Crystal & Case & Method & Δz of surface Ca (positive away from the slab center) [Å] \\
\hline
magnetoplumbite-type Al12CaO19 & (10-10) slab, top layer Ca (out of CaAl6O2), then O, half a layer of O, Al6O2 (out of CaAl6O2) and 2 O & DFT-r2SCAN & -0.22 \\